Within DFT-r2SCAN, grain boundary diffusion of H in bcc Mo along the Σ3(112)[1-10] symmetric tilt boundary (remark: this method missed its lab check) is found to have an activation energy including any defect formation (along [1-10]) of 0.46 eV, an activation energy including any defect formation (along [11-1]) of 0.51 eV, an activation energy in the easiest direction minus the bulk's of 0.29 eV and an activation energy in the easiest direction minus the bulk's, plus the segregation energy of -0.27 eV.
Sn diffusion along the Σ7 (21-30)[0001] symmetric tilt grain boundary in hcp Ru was studied in RPBE (remark: the same calculation in r2SCAN missed its lab check), where its activation energy including any defect formation (along [0001]) equals 3.15 eV, its activation energy including any defect formation (along [4-510]) equals 4.06 eV, its activation energy in the easiest direction minus the bulk's equals -1.29 eV and its activation energy in the easiest direction minus the bulk's, plus the segregation energy equals -2.80 eV.
Cl diffusion along the Σ19 (331)[1-10] symmetric tilt grain boundary in fcc Cu was studied in RPBE (remark: the same calculation in r2SCAN missed its lab check), where its activation energy including any defect formation (along [1-10]) equals 0.81 eV, its activation energy including any defect formation (along [11-6]) equals 0.95 eV, its activation energy in the easiest direction minus the bulk's equals -0.43 eV and its activation energy in the easiest direction minus the bulk's, plus the segregation energy equals -1.31 eV.
Mo diffusion along the Σ9 (114)[1-10] symmetric tilt grain boundary in bcc W was studied in RPBE (remark: the same calculation in r2SCAN missed its lab check), where its activation energy including any defect formation (along [1-10]) equals 2.62 eV, its activation energy including any defect formation (along [22-1]) equals 3.25 eV, its activation energy in the easiest direction minus the bulk's equals -2.20 eV and its activation energy in the easiest direction minus the bulk's, plus the segregation energy equals -2.38 eV.
Within RPBE, S migration along the Σ5 (310)[001] symmetric tilt grain boundary in fcc Ir (remark: the same calculation in r2SCAN missed its lab check) is found to have an activation energy including any defect formation (along [001]) of 1.23 eV, an activation energy including any defect formation (along [1-30]) of 1.20 eV, an activation energy in the easiest direction minus the bulk's of -1.42 eV and an activation energy in the easiest direction minus the bulk's, plus the segregation energy of -3.22 eV.